DFT results

crystal & symmetry & theory & result \\
\hline
tetragonal PdPt$_{7}$Bi$_{2}$Sb$_{2}$ & I4/mmm & r2SCAN & number of electrons in occupied 4d states per Pd atom 9.2; centroid of the occupied Pd 4d PDOS (E$_{F}$ = 0) -2.63 eV; number of electrons in occupied 5d states per Pt atom 9.0; centroid of the occupied Pt 5d PDOS (E$_{F}$ = 0) -3.33 eV; number of electrons in occupied 6s states per Bi atom 1.9; centroid of the occupied Bi 6s PDOS (E$_{F}$ = 0) -11.07 eV \\
tetragonal SrAu$_{4}$Cd$_{2}$ & I4/mmm & r2SCAN & number of electrons in occupied 5d states per Au atom 9.8; centroid of the occupied Au 5d PDOS (E$_{F}$ = 0) -4.52 eV; number of electrons in occupied 4d states per Cd atom 10; centroid of the occupied Cd 4d PDOS (E$_{F}$ = 0) -9.33 eV \\
hexagonal YNiP & P$\bar{6}$m2 & r2SCAN & number of electrons in occupied 4d states per Y atom 2.1; centroid of the occupied Y 4d PDOS (E$_{F}$ = 0) -2.91 eV; number of electrons in occupied 3d states per Ni atom 8.9; centroid of the occupied Ni 3d PDOS (E$_{F}$ = 0) -2.08 eV; number of electrons in occupied 3p states per P atom 4.0; centroid of the occupied P 3p PDOS (E$_{F}$ = 0) -3.96 eV \\
orthorhombic Cs$_{2}$PdBr$_{3}$F & Amm2 & r2SCAN+rVV10 & number of electrons in occupied 2p states per F atom 5.7; DOS-weighted average of E − E$_{VBM}$ over occupied F 2p states -3.42 eV \\